Simulation summary

A neutral H interstitial in MgZr2Ti (P4/mmm) (36-atom cell, from the pure elements) was studied in PBEsol, where its defect formation energy equals -0.9 eV.

Within LDA, a neutral Cs vacancy defect (Vac_Cs) (site 1 of 2) in CsC (P31m, trigonal) (36-atom simulation cell, C-rich chemical potentials) (remark: doubtful: it includes the strain energy of another functional's geometry) is found to have a defect formation energy of 3.8 eV.

Within PET-OMat-S (machine-learned potential), neutral H at an interstitial site (H_i) in Au3Cu5Sn8 (P-3m1, trigonal) (supercell size: 48 atoms, reference: pure elements) is found to have a defect formation energy of 0.8 eV.

A neutral Ru vacancy defect (Vac_Ru) (site 2 of 2) in NbWRu2O8 (Pmmm, orthorhombic) (supercell size: 36 atoms, reference: pure elements) was studied in PBEsol, where its defect formation energy equals 1.5 eV.